Task: estimate the DFT-r2SCAN result for Ag6SnBi (space group Pmm2).
Answer: mean Bader basin volume (Ag) 18.6 Å³, mean Bader basin volume (Sn) 21.6 Å³ and mean Bader basin volume (Bi) 24.7 Å³

Task: estimate the DFT-r2SCAN result for Mg2 N6 Ta1 Zr3 (space group C2/m).
Answer: mean Bader basin volume (Mg) 4.6 Å³, mean Bader basin volume (Zr) 11.0 Å³, mean Bader basin volume (Ta) 10.8 Å³ and mean Bader basin volume (N) 13.5 Å³

Task: estimate the DFT-r2SCAN result for Pt2Zn2Ga (space group P-3m1).
Answer: mean Bader basin volume (Pt) 21.0 Å³, mean Bader basin volume (Zn) 13.3 Å³ and mean Bader basin volume (Ga) 12.2 Å³

Q: What does r²SCAN+rVV10 give for La6 Se1 Si2 Te3 (space group C2/m)?
A: The mean Bader basin volume (La) is 24.2 Å³, the mean Bader basin volume (Si) is 37.0 Å³, the mean Bader basin volume (Te) is 42.7 Å³ and the mean Bader basin volume (Se) is 34.6 Å³.

Q: What does r²SCAN+rVV10 give for As1 Bi1 Ga2 (space group I-42d)?
A: The mean Bader basin volume (Ga) is 19.6 Å³, the mean Bader basin volume (Bi) is 37.6 Å³ and the mean Bader basin volume (As) is 29.7 Å³.

Q: What does r²SCAN+rVV10 give for Ba1 Bi2 Pt1 (space group Cmcm)?
A: The mean Bader basin volume (Ba) is 29.0 Å³, the mean Bader basin volume (Pt) is 27.1 Å³ and the mean Bader basin volume (Bi) is 33.0 Å³.

Task: estimate the DFT-r2SCAN result for Au1 Co2 Ti2 (space group P4/mbm).
Answer: mean Bader basin volume (Ti) 9.6 Å³, mean Bader basin volume (Co) 14.5 Å³ and mean Bader basin volume (Au) 20.6 Å³

Q: What does DFT-r2SCAN give for MgAg2Ga5 (space group Pbam)?
A: The mean Bader basin volume (Mg) is 6.2 Å³, the mean Bader basin volume (Ag) is 21.0 Å³ and the mean Bader basin volume (Ga) is 18.8 Å³.

Q: What does DFT-r2SCAN give for O7 S3 Si2 Tb4 (space group I41/amd)?
A: The mean Bader basin volume (Tb) is 14.4 Å³, the mean Bader basin volume (Si) is 2.8 Å³, the mean Bader basin volume (O) is 13.1 Å³ and the mean Bader basin volume (S) is 26.3 Å³.

Task: estimate the r²SCAN+U result for Na5MnZr2F15 (space group Cmcm).
Answer: mean Bader basin volume (Na) 8.4 Å³, mean Bader basin volume (Mn) 10.1 Å³, mean Bader basin volume (Zr) 9.7 Å³ and mean Bader basin volume (F) 15.2 Å³

Q: What does r²SCAN+rVV10 give for As1 In3 S1 Se2 (space group Pmn21)?
A: The mean Bader basin volume (In) is 21.3 Å³, the mean Bader basin volume (As) is 31.7 Å³, the mean Bader basin volume (Se) is 35.9 Å³ and the mean Bader basin volume (S) is 31.5 Å³.

Q: What does r²SCAN+rVV10 give for SrSnBi4 (space group C2/m)?
A: The mean Bader basin volume (Sr) is 22.2 Å³, the mean Bader basin volume (Sn) is 30.1 Å³ and the mean Bader basin volume (Bi) is 37.4 Å³.

Task: estimate the r²SCAN+rVV10 result for Ba2 Bi4 Ni1 Rh1 (space group Amm2).
Answer: mean Bader basin volume (Ba) 28.3 Å³, mean Bader basin volume (Ni) 17.2 Å³, mean Bader basin volume (Rh) 23.0 Å³ and mean Bader basin volume (Bi) 33.8 Å³

Q: What does DFT-r2SCAN give for Au2 Ba1 Pt3 (space group P6/mmm)?
A: The mean Bader basin volume (Ba) is 23.0 Å³, the mean Bader basin volume (Pt) is 20.4 Å³ and the mean Bader basin volume (Au) is 18.8 Å³.

Q: What does DFT-r2SCAN give for La1 Mg2 Sn2 (space group I4/mmm)?
A: The mean Bader basin volume (La) is 26.8 Å³, the mean Bader basin volume (Mg) is 7.8 Å³ and the mean Bader basin volume (Sn) is 45.6 Å³.

Q: What does DFT-r2SCAN give for Fe1 Sn2 (space group Fddd)?
A: The mean Bader basin volume (Fe) is 13.9 Å³ and the mean Bader basin volume (Sn) is 22.6 Å³.

Task: estimate the DFT-r2SCAN result for Co1 Sb3 Sm1 (space group Pbcm).
Answer: mean Bader basin volume (Sm) 19.5 Å³, mean Bader basin volume (Co) 13.4 Å³ and mean Bader basin volume (Sb) 27.8 Å³

Task: estimate the DFT-r2SCAN result for Au2 La2 Zn3 (space group C2/m).
Answer: mean Bader basin volume (La) 22.5 Å³, mean Bader basin volume (Au) 27.1 Å³ and mean Bader basin volume (Zn) 17.9 Å³

Q: What does DFT-r2SCAN give for Ni5 Pt2 Rh2 (space group C2/m)?
A: The mean Bader basin volume (Ni) is 10.4 Å³, the mean Bader basin volume (Rh) is 14.1 Å³ and the mean Bader basin volume (Pt) is 16.4 Å³.

Q: What does DFT-r2SCAN give for Cu2PtGa (space group P21/m)?
A: The mean Bader basin volume (Cu) is 11.5 Å³, the mean Bader basin volume (Pt) is 18.7 Å³ and the mean Bader basin volume (Ga) is 11.5 Å³.

Task: estimate the DFT-r2SCAN result for Sr2Ag3Ga5 (space group P-4m2).
Answer: mean Bader basin volume (Sr) 19.7 Å³, mean Bader basin volume (Ag) 23.9 Å³ and mean Bader basin volume (Ga) 21.4 Å³

Task: estimate the DFT-r2SCAN result for Ti2Sn3O10 (space group Cmm2).
Answer: mean Bader basin volume (Ti) 6.9 Å³, mean Bader basin volume (Sn) 9.8 Å³ and mean Bader basin volume (O) 12.8 Å³

Q: What does DFT-r2SCAN give for Y10Ge3Bi3 (space group P-62m)?
A: The mean Bader basin volume (Y) is 20.3 Å³, the mean Bader basin volume (Ge) is 36.8 Å³ and the mean Bader basin volume (Bi) is 40.5 Å³.

Task: estimate the r²SCAN+rVV10 result for CdCON2H4Cl2 (space group P-1).
Answer: mean Bader basin volume (Cd) 15.6 Å³, mean Bader basin volume (C) 4.0 Å³, mean Bader basin volume (O) 16.1 Å³, mean Bader basin volume (N) 16.9 Å³, mean Bader basin volume (H) 3.1 Å³ and mean Bader basin volume (Cl) 29.2 Å³

Task: estimate the DFT-r2SCAN result for Ge1 Pt2 Si1 Ti2 (space group Pm).
Answer: mean Bader basin volume (Ti) 10.1 Å³, mean Bader basin volume (Pt) 24.6 Å³, mean Bader basin volume (Ge) 17.9 Å³ and mean Bader basin volume (Si) 15.7 Å³

Task: estimate the DFT-r2SCAN result for Y2IrPdSi4 (space group Amm2).
Answer: mean Bader basin volume (Y) 15.3 Å³, mean Bader basin volume (Ir) 25.9 Å³, mean Bader basin volume (Pd) 21.3 Å³ and mean Bader basin volume (Si) 16.4 Å³

Q: What does DFT-r2SCAN give for Ag3 Cu1 Zr8 (space group P4/mmm)?
A: The mean Bader basin volume (Zr) is 19.0 Å³, the mean Bader basin volume (Cu) is 19.9 Å³ and the mean Bader basin volume (Ag) is 24.1 Å³.

Task: estimate the DFT-r2SCAN result for Ba1 P2 Zn2 (space group P-3m1).
Answer: mean Bader basin volume (Ba) 26.1 Å³, mean Bader basin volume (Zn) 14.8 Å³ and mean Bader basin volume (P) 27.3 Å³

Task: estimate the r²SCAN+rVV10 result for C7H13CoN12 (space group P-1).
Answer: mean Bader basin volume (Co) 7.7 Å³, mean Bader basin volume (C) 9.9 Å³, mean Bader basin volume (N) 13.2 Å³ and mean Bader basin volume (H) 5.1 Å³

Q: What does DFT-r2SCAN give for Sc1 Si2 Zn2 (space group C2/m)?
A: The mean Bader basin volume (Sc) is 11.9 Å³, the mean Bader basin volume (Zn) is 14.9 Å³ and the mean Bader basin volume (Si) is 21.2 Å³.

Q: What does DFT-r2SCAN give for Co2 Pt1 V2 (space group P4/mbm)?
A: The mean Bader basin volume (V) is 9.1 Å³, the mean Bader basin volume (Co) is 12.2 Å³ and the mean Bader basin volume (Pt) is 18.5 Å³.

Task: estimate the r²SCAN+rVV10 result for C11H11N3S2 (space group P-1).
Answer: mean Bader basin volume (C) 10.1 Å³, mean Bader basin volume (H) 5.9 Å³, mean Bader basin volume (N) 13.7 Å³ and mean Bader basin volume (S) 28.0 Å³